Calculations on Ge1 Si3 (space group P-4m2, no. 115) ((110)-plane biaxial strain: +2.4%) with r²SCAN yield a strain component in the direction normal to (110) of -1.734 %.
Calculations on Ga1 In1 N2 (space group P-4m2, no. 115) ((110)-plane biaxial strain: +1%) with PBEsol yield a strain component in the direction normal to (110) of -1.243 %.
Calculations on Ga1 N2 Y1 (space group P-4m2, no. 115) ((110)-plane biaxial strain: +0.75%) with PBEsol yield a strain component in the direction normal to (110) of -1.108 %.
With PBEsol, we obtain for Ba1 S3 (space group P-421m, no. 113) ((110)-plane biaxial strain: -2%) a strain component in the direction normal to (110) of 0.881 %.
With PBEsol, we obtain for D022 TaAl3 ((110)-plane biaxial strain: -1.2%) a strain component in the direction normal to (110) of 0.383 %.